Calculated properties

1. LiAlI$_{4}$ (I-4, No. 82): PET-OMat-S (machine-learned potential) (remark: without LO-TO splitting) highest-frequency Γ mode without LO–TO splitting 326 1/cm
2. SrWO4 (Cmc21): DFT-PBEsol cell volume per atom 13.3 A^3/atom
3. ZnSnPAs (R3m, No. 160): DFT-PBEsol lowest zone-center optical phonon frequency (negative if imaginary) 52.63 1/cm
4. HfGeSe$_{4}$ (I4$_{1}$/a, No. 88): DFT-PBEsol cell volume per atom 22.3 A^3/atom
5. Nb$_{6}$Pt$_{3}$CuNi$_{2}$ (C2/m, No. 12), at 10 GPa: DFT-r2SCAN density of states within about 0.4 eV of the Fermi energy 0.611 states/eV per atom
6. ordered Mg$_{0.5}$Hg$_{0.5}$Te (I-42d, No. 122): EV93 calculated bandgap 1.25 eV
7. Zr$_{6}$C$_{3}$N$_{2}$ (C2/m, No. 12): WC density of states within about 0.4 eV of the Fermi energy 0.310 states/eV per atom
8. AlBP2 (P-4m2): DFT-r2SCAN cell length a 3.487 Å, c-axis lattice parameter 5.210 Å, D$_{calc}$ 2.614 g/cm³, average nearest-neighbor distance 2.120 Å, minimum first-shell distance around B 2.056 Å, first-shell B bond distance (max.) 2.056 Å